Task: estimate the optB88-vdW//r²SCAN+rVV10 result for the reaction Si-H* + Hf(NEtMe)4 → Si-Hf(NEtMe)3* + HNEtMe (Hf(NEtMe)4 = tetrakis(ethylmethylamido)hafnium) on α-cristobalite SiO2(101) with 4.9 Si-H per nm² (1.63 nm² cell) (remark: r2SCAN+rVV10 missed its lab check on barriers).
Answer: activation barrier relative to the adsorbed state 1.26 eV and ETS − E(separated reactants) 0.30 eV

Task: estimate the r²SCAN+rVV10 result for H2 adsorbed on amorphous Al2O3 with 7.2 OH per nm², carrying the product of O-H* + MoCp2H2 → O-MoH2(C5H5)* + CpH (1.11 nm² supercell) (remark: one patch of a glass that a learned potential made; the slab has a lower form).
Answer: shortest H–H distance between the molecule and the surface 2.42 Å and net Bader charge of the adsorbed molecule 0.00 e

Q: What does transition-state theory on rev-vdW-DF2//r²SCAN+rVV10 give for the reaction Hf(OiPr)4 → C12H27HfO4* + H* (by C-H scission; Hf(OiPr)4 = tetraisopropoxohafnium) at a full inhibitor layer of (dimethylamino)trimethylsilane (bound by SiMe3(NMe2) → SiC5H14N* + ½ H2; 1.9 per nm²) on pristine Ru(0001) (surface cell area 1.57 nm², p = 10 Pa) (remark: not checked against measurements; an unconfirmed saddle; the inhibitors move aside, over an unknown barrier; with estimated vibrations)?
A: The activation energy of the reaction from the adsorbed state, from the local Arrhenius slope at 250 °C is 0.73 eV and the common logarithm of the forward reaction rate coefficient (per second, from the adsorbed state) at 250 °C is 4.4.

Task: estimate the r²SCAN+rVV10 result for H2 adsorbed on amorphous TiO2 with 4.1 OH per nm², carrying the product of O-H* + Ru(chd)(CO)3 → O-Ru(CO)3(chd·H)* (1.46 nm² supercell) (remark: not checked against measurements; one patch of a glass that a learned potential made).
Answer: adsorption energy for molecular (undissociated) adsorption, negative if favourable -0.14 eV

Task: estimate the transition-state theory on r²SCAN+rVV10 result for H2 adsorbed on Si(100)-(2×1), with one H on each dimer atom, carrying the product of Mo(C6H6)2 → Mo(C6H6)* + C6H6 (1.18 nm² cell) (remark: not checked against measurements; a bond of the adsorbed molecule is much longer than in the gas; the precursor's own reaction is doubtful).
Answer: Arrhenius activation energy of molecular desorption at 250 °C 0.69 eV, base-10 logarithm of the Arrhenius A factor for non-dissociative desorption in s⁻¹ at 250 °C 15.6, 150 °C rate constant for desorption as the intact molecule, as log10(k/s⁻¹) 7.3, 250 °C rate constant for desorption as the intact molecule, as log10(k/s⁻¹) 8.9, 350 °C rate constant for desorption as the intact molecule, as log10(k/s⁻¹) 10.0 and 450 °C rate constant for desorption as the intact molecule, as log10(k/s⁻¹) 10.7

Task: estimate the transition-state theory on r²SCAN+rVV10 result for the reaction [C6H6N]* + HfCp(OMe)3 → OMe* + [C6H6N]Hf(C5H5)(OMe)2 (HfCp(OMe)3 = (cyclopentadienyl)trimethoxohafnium) at a full inhibitor layer of aniline (bound by aniline + OH* → C6H6N* + H2O; 4.2 per nm²) on amorphous HfO2 with 6.7×10¹⁴ OH/cm² (surface cell area 1.19 nm², p = 10 Pa) (remark: not checked against measurements; one patch of a glass that a learned potential made; with estimated vibrations).
Answer: log10 of the net turnover frequency in s⁻¹ at 150 °C, neglecting competing reactions -18.7, log10 of the net turnover frequency in s⁻¹ at 250 °C, neglecting competing reactions -16.4 and log10 of the net turnover frequency in s⁻¹ at 350 °C, neglecting competing reactions -14.9

Task: estimate the optB88-vdW//r²SCAN+rVV10 result for the reaction [C4H9S]* + HfCl4 → Cl* + [C4H9S]HfCl3 at a full inhibitor layer of butanethiol (bound by BuSH → C4H9S* + ½ H2; 6.5 per nm²) on clean NiAl(110) surface (0.92 nm² supercell) (remark: not checked against measurements; a higher saddle may lie on the way; an inhibitor lifts off the surface, over an unknown barrier; an unconfirmed saddle).
Answer: ETS − E(separated reactants) 0.82 eV and activation barrier relative to the adsorbed state 1.28 eV

Q: What does optB88-vdW//r²SCAN+rVV10 give for the reaction Ru(acac)2* + H2 → RuH(acac)* + Hacac on amorphous WO3 with 4.1 OH per nm² (a model of tungsten's native oxide), carrying the product of O-H* + Ru(acac)3 → O-Ru(acac)2* + Hacac (1.46 nm² supercell) (remark: not checked against measurements; one patch of a glass that a learned potential made; the precursor's own reaction is doubtful)?
A: The ΔE_rxn (separated reactants → adsorbed products) is 0.79 eV, the ΔEr for non-interacting reactants going to non-interacting products is 1.55 eV and the byproduct desorption energy, E_des is 0.76 eV.